hexagonal O$_2$Sc$_2$Se [No. 194] | an optimally tuned hybrid (PBE-based, with a spin-orbit correction) | calculated E$_g$^dir − E$_g$ (optimally tuned hybrid) 0.58 eV
LiLa2TaO6 [R-3] | an optimally tuned hybrid (PBE-based, with a spin-orbit correction) | calculated E$_g$^dir − E$_g$ (optimally tuned hybrid) 0.06 eV
tetragonal Cu$_3$PS$_4$ [No. 121] | an optimally tuned hybrid (PBE-based, with a spin-orbit correction) | calculated E$_g$^dir − E$_g$ (optimally tuned hybrid) 0.10 eV
trigonal KNa$_2$P$_2$Rb$_3$ [No. 156] | an optimally tuned hybrid (PBE-based, with a spin-orbit correction) | calculated E$_g$^dir − E$_g$ (optimally tuned hybrid) 0.00 eV
CsTaN2 [I-42d] | an optimally tuned hybrid (PBE-based, with a spin-orbit correction) | calculated E$_g$^dir − E$_g$ (optimally tuned hybrid) 0.08 eV
tetragonal HgS$_4$SnTl$_2$ [No. 121] | an optimally tuned hybrid (PBE-based, with a spin-orbit correction) | calculated E$_g$^dir − E$_g$ (optimally tuned hybrid) 0.00 eV
rhombohedral F$_3$K$_2$NSr$_2$ [No. 166] | an optimally tuned hybrid (PBE-based, with a spin-orbit correction) | calculated E$_g$^dir − E$_g$ (optimally tuned hybrid) 0.11 eV
Rh2TeBr5 [C2/m] | an optimally tuned hybrid (PBE-based, with a spin-orbit correction) | calculated E$_g$^dir − E$_g$ (optimally tuned hybrid) 0.00 eV